DFT results

compound; space group; case; theory; remark; result; expt.
Sn3PbS3Se; Pmmm; -; HISS+SOC; -; calculated band gap 0.00 eV; -
TlScF6; R-3; +1.2% axial strain in the [0001] direction; r²SCAN; -; static dielectric constant 8.3; -
Mg4Pd3In; P4/mmm; -; PET-OMAD-S (machine-learned potential); doubtful: it relaxed to a cell whose proportions differ from the given one's by over 8%; lowest optical phonon at the zone centre (negative if imaginary) 75.80 cm⁻¹; -
Li3Ga; Fm-3m; -; r2SCAN+D3(BJ)-ATM; -; "density of states within about 0.2 eV of the Fermi level 0.363 states/eV per atom; mean Fermi velocity 8.785 10⁵ m/s; Drude plasma energy (mean over directions) 7.044 eV; resistivity times mean free path, ρλ (mean over directions) 9.067 10⁻¹⁶ Ω m²"; -
CdMgSSe; P3m1; -; r²SCAN; -; formation energy -1.16 eV/atom; -
AuZn; Pmma; -; BEEF-vdW; -; formation energy -0.18 eV/atom; AuZn (Pm-3m): formation enthalpy -46.1 kJ/mol (298 K)
Sr2AuCu; Amm2; -; GGA-PBEsol; -; formation energy -0.40 eV/atom; -
Ca2Mg2Au4AlGa; C222; -4.5% equibiaxial strain in (010), other strain components zero; GGA-PBEsol; doubtful; density of states within about 0.2 eV of the Fermi level 0.405 states/eV per atom; -